Calculated properties

## substitutional fluorine impurity (F_O) in an amorphous oxide of In and Zn in the atomic ratio 1:5, O site originally coordinated by two Zn (1.98, 2.01 Å) and two In (2.16, 2.23 Å), Fermi level at the CBM, relative to ½F2 and ½O2
HSE06 (relaxed in HSE06) results
remark: a learned potential made the glass; not checked against measurements; one site in one model; in a larger cell the conduction band may take its electrons
formation energy of the defect in the -1 charge state: 0.75 eV

## amorphous InGaZnO_x (In/Ga/Zn molar ratio 3/1/1), In atom (bonded to 5 O; to 6 O without the defect; 3.02 Å from the defect) at interstitial H (charge -1; as H on metal; nearest metals In at 1.8 Å, In at 2.2 Å, Ga at 2.9 Å, In at 3.0 Å and Zn at 3.7 Å)
LAK on r²SCAN geometries results
remark: such values missed their lab check, which had only other elements; a learned potential made the glass; usually not the lowest form at this charge; includes a lasting rearrangement of the glass
¹¹⁵In quadrupole coupling C_Q (eQV_zz/h): 210 MHz

## amorphous SiO2 on (010) β-Ga2O3, Si atom (bonded to 4 O at 1.60 to 1.64 Å; 6.0 Å into the amorphous SiO2 from the interface) in a stack
r²SCAN ΔSCF on HSE06 geometries results
remark: atoms' shifts narrowly missed their lab check; one small model of the interface; the frozen core made Si's shifts 12% too large in test molecules
core-level shift (CLS) of Si 2p from its mean binding energy at interior sites of the amorphous SiO2: -0.25 eV

## Si2CN4 (space group Aea2), C-site As
r2SCAN results
remark: this charge state isn't settled
QTAIM charge of the As atom with the defect in the -3 charge state: 1.35 e

## first transition state for cleavage of the In–P bond in the InP cluster model InCl2(H2O)-PH2 by OH⁻ in aqueous solution, 3 further explicit waters, etchant at 1 mol/L, hydrolysis; at this point: 3 H transfers
ωB97M-V/SMD//B3LYP-D4 results
In-P Wiberg bond order (bond to the leaving group): 0.67
q_IAO(central In): 1.19 e
IAO charge on the leaving P: -0.07 e

## Ir(111): N2H4* → 2 NH2*
rev-vdW-DF2 results
remark: not checked against measurements
ΔE_r (each adsorbed species calculated separately): -1.17 eV

## alpha-Al2O3 (space group R-3c), interstitial F atom
HSE06 results
remark: a lower state may be missing; the carriers may be the host's own; a charge may not be stable; this method missed its lab check
maximum stable charge state, q_max: 3 e

## uncharged aqueous species [Ca(C4H4O6)(H2O)5], dodecahedral, singlet, ligand bound by 2 alcohol OH and 1 carboxyl O, protonated at coordinated alcohol O ×2; ligand, in any protonation state: L-tartrate
ωB97M-V/SMD//B3LYP-D4 with no outer waters results
q_IAO(Ca): 1.75 e
intrinsic atomic orbital charge on the L-tartrate ligand: -1.83 e
average H2O ligand charge (IAO): 0.02 e
q_IAO(most positive H): 0.426 e

## Ge:Tl (Fd-3m, [Tl] = 6.8×10²⁰ cm⁻³, 1.56% of Ge sites), neutral dopants in a periodic supercell, undoped r2SCAN lattice parameters, without SOC, CBM taken at L
HSE06 on r²SCAN geometries results
remark: this method missed its lab check; the band edge that is followed isn't the host's outermost in this method
calculated shift in bandgap energy from the undoped to the doped crystal (host-like band edges): -0.130 eV

## low-density non-crystalline InGaZnO4 (mass density 5.24 g/cm³), O atom (bonded to 1 In, 1 Ga and 1 Zn at 1.91 to 2.17 Å), quenched sample no. 1, free of defects
r²SCAN with semicore states results
remark: such values missed their lab check; a learned potential made the glass
¹⁷O C_Q: 4.65 MHz

## single Ti atom adsorbed on clean ZrN(100), unreacted with the surface
r²SCAN+rVV10 results
remark: this method missed its lab check
E_b = E_slab + E_atom − E_slab+atom: 3.16 eV

## H3O⁺-assisted hydrolysis of Si(OSiH3)2(CH3)–OSiH3 (a cluster mimicking low-k organosilica) at the Si–O bond in water, 3 additional explicit water molecules, 1 M etchant, associative mechanism
DLPNO-CCSD(T)/CBS//B3LYP-D4 plus ωB97M-V/SMD solvation results
remark: this method missed its lab check; probably too high, as the hydronium must stay beside the bond
overall free-energy barrier ΔG‡ (25 °C, largest climb from the reactants or any earlier minimum): 105.0 kJ/mol
lg(k/s⁻¹) per bond from Eyring theory at 25 °C and c(etchant) = 1 mol/L: -5.6

## Al(N(CH3)2) adsorbed on W(110)
optB88-vdW//rev-vdW-DF2 results
remark: the same calculation in rev-vdW-DF2 missed its lab check
formation energy ΔE_f with respect to solid aluminum and gaseous CH4, NH3 and H2: -0.10 eV

## Y-doped wurtzite Ga0.75Sc0.25N with Y on 8.33% of cation sites, zero stress, one Ga32Sc12Y4N48 special quasirandom structure (SQS)
r²SCAN+rVV10 results
theoretical density: 5.272 g/cm^3
ω_eff,⊥ of the polar phonons (⊥ c): 524 cm^-1
effective frequency of polar phonons polarised along c: 441 cm^-1

## Ir_Mo defect in a free-standing 2H-MoS2 monolayer
HSE06 results
remark: a hybrid suits the metal reservoir poorly; a lower bound, as the guest's own compounds aren't counted; not checked against measurements
formation energy of the neutral defect, Mo-rich, relative to face-centred cubic Ir: 4.28 eV
formation energy of the neutral defect, S-rich, relative to face-centred cubic Ir: 1.36 eV

## amorphous InGaZnO_x (In/Ga/Zn molar ratio 4/2/3), Ga atom (bonded to 4 O at 1.82 to 1.89 Å), quenched sample no. 3, free of defects
r2SCAN results
remark: such values missed their lab check; a learned potential made the glass
quadrupole interaction constant C_Q of the ⁷¹Ga nucleus: 17.3 MHz
electric-field-gradient (EFG) asymmetry η: 0.65

## WO3(001) (monoclinic, clean surface), surface O atom (bonded to 2 W; 2.2 Å below the surface's top heavy atom; one of 8 alike)
r²SCAN+rVV10 results
shortest O–W bond length: 1.90 angstrom
d_max(O–W): 1.91 angstrom

## MoCl adsorbed on the silicon-terminated (112) face of tetragonal MoSi2 already carrying 7.3 silicon adatoms per square nanometer, A = 1.24 nm²
rev-vdW-DF2 results
remark: the surface itself rearranges; the layer rearranges into a higher form than its reference, and a lower one may exist; the search may have missed a lower arrangement of the layer
minimum adsorbate–surface Mo–Si distance: 2.48 angstrom
shortest bond from adsorbate Mo to surface Mo: 3.20 angstrom
Mo-Cl bond length of the adsorbed species: 2.39 angstrom

## aqueous cleavage of the Si-N bond of Si(NH2)2-NH in the ring Si(NH2)2NH(SiH2NH)2 (a cluster model of silicon nitride) by water, associative mechanism, in pure water, 3 extra water molecules treated explicitly
LC-ωPBE-D3(BJ)/SMD//B3LYP-D4 results
remark: this method missed its lab check; ωB97M-V's Si-N barriers are far below those from measured etch rates
overall free-energy barrier ΔG‡ (25 °C, largest climb from the reactants or any earlier minimum): 75.6 kJ/mol
log10(k_Eyring/s⁻¹) per bond at 25 °C in pure water: -0.5

## a single Bi adatom on bare θ-TaN(0001), ending in Ta
r²SCAN+rVV10 results
remark: this method missed its lab check on barriers; the slab's magnetism may be an artefact
lowest hopping diffusion barrier: 0.405 eV

## SiO2 on fully strained Si0.5Ge0.5(001) (a_∥ = a_Si), Si dangling bond (backed by two Si and one Ge, a centre of the Pb family) near the interface, 0.9 Å into the Si0.5Ge0.5 from interface 1, total charge +1, reaction: Si-H + H on an anion → bare Si + H2
HISS results
remark: one path at one site in one model; the reactants have a lower arrangement; the same calculation in HSE06 missed its lab check
E_initial w.r.t. isolated dangling bond (q = 0) + H2(g) + hole at the Si0.5Ge0.5 VB edge: -0.21 eV

## sinoite (Si2N2O), Si-site Sn, total magnetic moment 1 μB for q = -1 and 0 μB for q = -2
HSE06 + one-dimensional multiphonon theory results
remark: one charge is never the lowest (negative U); one vibration describes it poorly; such values missed their lab check badly, and real capture can be far faster
direct nonradiative multiphonon electron capture cross section at T = 300 K, initial charge state -1: 4.1e-18 cm²
direct nonradiative multiphonon electron capture cross section at T = 150 K, initial charge state -1: 3.7e-19 cm²
direct nonradiative multiphonon electron capture cross section at T = 450 K, initial charge state -1: 1.3e-17 cm²
C_n (300 K, direct multiphonon capture, defect charge q = -1 before capture): 7.1e-11 cm³/s
E_a of the electron capture cross section around 300 K, defect initially in charge state -1: 0.08 eV

## amorphous Si3N4, reaction Si-N + NH3 → Si-NH2 + H-N of one molecule with one Si-N bond, at one 1.65 Å bond picked for a low transition state and for a low product, with the attacked Si bonded to 4 N, and the leaving N to 3 Si at angles of 118° and 132° to the bond
transition-state theory on r²SCAN+rVV10 results
remark: not checked against measurements; a learned potential made the glass; the attacked bond doesn't fully break; no tunnelling or back reaction
common logarithm of the preexponential factor A in s⁻¹ (T = 900 °C, zero-point contribution included): 13.7

## amorphous In-Ga mixed oxide with a molar In-to-Ga ratio of 1:5, O atom (neighbours Ga at 1.77 Å (which has 3 O), Ga at 1.79 Å (4 O); 3.15 Å from the defect) at an O vacancy (charge +1; the missing O was bonded to 1 In and 2 Ga; nearest metals Ga at 1.5 Å, Ga at 2.0 Å, In at 2.5 Å, Ga at 3.3 Å and Ga at 3.6 Å)
HSE06 on r²SCAN geometries results
remark: a learned potential made the glass; this form is never the stable one in HSE06
local s spin magnetization inside the PAW sphere: 0.003 electrons
spin-up minus spin-down p occupancy of the atom's PAW sphere: 0.052 electrons